Calculated properties

When a Ge dangling bond (backed by two Si and one Ge) near the interface of SiO2 on relaxed Si0.75Ge0.25(001) (1.4 Å into the Si0.75Ge0.25 from interface 1, total charge 0, reaction: Ge• + HF → Ge-F + H) is calculated with r2SCAN+rVV10 (remark: one path at one site in one model; the released atom ends up bonded, not free; not checked against measurements), the forward barrier is 1.66 eV, the reverse barrier is 1.11 eV and the reaction energy (final less initial state) is 0.55 eV.

We ran r2SCAN+rVV10 on a Ga dangling bond with two As and one O back-bond near the Al₂O₃/cation-terminated In₀.₅Ga₀.₅As(001) interface (0.5 Å into the In0.5Ga0.5As from interface 1, the upper cation-terminated (001) face of In0.5Ga0.5As against Al2O3, total charge 0, reaction: Ga-H + H′2 → Ga-H′ + HH′) (remark: one path at one site in one model; not checked against measurements) and found that its forward barrier is 1.36 eV, its reverse barrier is 1.33 eV and its reaction energy (final less initial state) is 0.02 eV.

When an O vacancy near the interface of SiO2 on the polar faces of 4H-SiC (model 3) (0.7 Å into the amorphous SiO2 from interface 1, the Si face, (0001), of 4H-SiC against SiO2, total charge 0, reaction: among the atoms of Si-Si + H2, a step that breaks H-H and forms Si-H and Si-H) is calculated with r2SCAN+rVV10 (remark: one path at one site in one model; a more direct path may be much lower; not checked against measurements), the forward barrier is 1.24 eV and the reverse barrier is 3.17 eV.

We ran hybrid DFT (HSE06) on a Si dangling bond (backed by three Si, a centre of the Pb family) near the interface of Si(001) surface covered with SiO₂ (0.9 Å into the Si from interface 1, total charge 0, reaction: Si-Cl + H2O → Si-OH + HCl) (remark: one path at one site in one model; more than one step, with one saddle converged; not checked against measurements) and found that its forward barrier is 1.61 eV.

We ran r2SCAN+rVV10 on a vacant O site near the interface of SiO₂ on both polar faces of GaN (1.1 Å into the amorphous SiO2 from interface 2, the N face, (000-1), of GaN against SiO2, total charge 0, reaction: Si-Si + a free H atom → Si• + H-Si, or a bridge of H) (remark: one path at one site in one model; not checked against measurements) and found that its forward barrier is 0.47 eV, its reverse barrier is 1.65 eV and its reaction energy (final less initial state) is -1.18 eV.

When V_O defect in the interface region of a-Hf₀.₅Zr₀.₅O₂ on a-SiO₂ (1.9 Å into the amorphous SiO2 from interface 1, total charge 0, reaction: Si-Si + H2 → Si-H + H-Si) is calculated with DFT (r2SCAN) (remark: one path at one site in one model; may include a change elsewhere in the stack; not checked against measurements), the forward barrier is 2.69 eV, the reverse barrier is 2.08 eV and the reaction energy (final less initial state) is 0.61 eV.

When an O vacancy near the monoclinic-HfO₂(001)/amorphous-SiO₂ interface (2.2 Å into the amorphous SiO2 from interface 1, total charge 0, reaction: among the atoms of Si-Si + HCl, a step that breaks Si-Si and Cl-H and forms Hf-Cl, Hf-O, Si-Cl, Si-O and Si-H) is calculated with r2SCAN+rVV10 (remark: one path at one site in one model; a more direct path may be much lower; HSE06 and r2SCAN have different tops; not checked against measurements), the forward barrier is 1.32 eV and the reverse barrier is 3.53 eV.

When N_2O≡Si dangling bond near the Si(001)/Si₄O₅N₂ interface (1.9 Å into the amorphous Si4O5N2 from interface 1, total charge 0, reaction: Si-Cl + H2O → Si-OH + HCl) is calculated with RPBE (remark: one path at one site in one model; more than one step, with one saddle converged; not checked against measurements), the forward barrier is 1.77 eV and the reverse barrier is 1.96 eV.

We ran RPBE on an unsaturated bond on a Ga atom bonded to three N atoms, close to the interface of Al₂O₃ on Al₀.₂₅Ga₀.₇₅N(0001) (0.9 Å into the Al0.25Ga0.75N from interface 1, the Ga face, (0001), of Al0.25Ga0.75N against Al2O3, total charge 0, reaction: Ga-H + NH3 → Ga-NH2 + H2) (remark: one path at one site in one model; an end point may not be fully relaxed; not checked against measurements) and found that its forward barrier is 0.90 eV, its reverse barrier is 0.75 eV and its reaction energy (final less initial state) is 0.15 eV.

When a regular Hf-O bond in the interfacial region of orthorhombic Hf₀.₅Zr₀.₅O₂(100) on amorphous Al₂O₃ (0.0 Å into the amorphous Al2O3 from interface 1, total charge 0, reaction: among the atoms of Hf-O + H2O, a step that breaks Al-O, Al-O, Al-O and O-H and forms Zr-O, Hf-O, Al-O, Al-O, Al-O and O-H) is calculated with HISS (remark: one path at one site in one model; a more direct path may be much lower; more than one step, with one saddle converged; not checked against measurements), the forward barrier is 1.10 eV and the reverse barrier is 1.18 eV.

When a vacant N site near the interface of SiO₂ on both polar faces of Al₀.₂₅Ga₀.₇₅N (0.7 Å into the Al0.25Ga0.75N from interface 2, the N face, (000-1), of Al0.25Ga0.75N against SiO2, total charge +2, reaction: H in the N vacancy → the vacancy + H on a nearby anion) is calculated with HISS (remark: one path at one site in one model; may include a change elsewhere in the stack; not checked against measurements), the forward barrier is 1.69 eV.

We ran r2SCAN+rVV10 on a regular Si-O bond near the interface of amorphous SiO2 on β-Ga2O3(-201) (1.7 Å into the amorphous SiO2 from interface 1, total charge 0, reaction: Si-O + H2O → Si-OH + H-O) (remark: one path at one site in one model; the bonds that change differ from those named; not checked against measurements) and found that its forward barrier is 0.08 eV, its reverse barrier is 1.11 eV and its reaction energy (final less initial state) is -1.03 eV.